First-principles data

1. fcc Cu: DFT (PBEsol) average DOS within approximately ±0.4 eV of the Fermi level 0.326 states/eV per atom, Voigt–Reuss–Hill shear modulus 59.15 GPa, Hill-averaged Young's modulus 158.5 GPa, C11 205.7 GPa, C12 145.2 GPa, C44 92.53 GPa [lab value: shear modulus = 48.3 GPa (293 K, isotropic aggregate), Young's modulus = 130 GPa (soft), C11 = 168 GPa (single crystal, 300 K), C12 = 121.4 GPa (cubic, single crystal, 298 K), C44 = 75.4 GPa (fcc)]
2. Co2HfSi2 in I4/mmm, tetragonal: DFT (PBEsol) average DOS within approximately ±0.4 eV of the Fermi level 0.554 states/eV per atom, Voigt–Reuss–Hill shear modulus 114.7 GPa, Hill-averaged Young's modulus 290.3 GPa, C11 327.7 GPa, C12 140.8 GPa, C13 142.2 GPa
3. LaHg in R-3m, rhombohedral: DFT-LDA average DOS within approximately ±0.4 eV of the Fermi level 1.100 states/eV per atom
4. In4Sb3N in P-43m, cubic: DFT (PBE) (remark: doubtful) average DOS within approximately ±0.4 eV of the Fermi level 0.322 states/eV per atom